Calculated properties

Task: estimate the DFT-LDA result for a cadmium atom occupying a boron lattice site in Ba₂MgB₂O₆ in R-3m, rhombohedral (1 in 8).
Answer: net spin magnetic moment per cell 1 Bohr magnetons and largest atomic spin magnetic moment 0.181 Bohr magnetons

Task: estimate the r²SCAN result for Mg substituting for Pt in CoPt3 in Pm-3m (1 in 24) (remark: doubtful).
Answer: net spin magnetic moment per cell 22.66 Bohr magnetons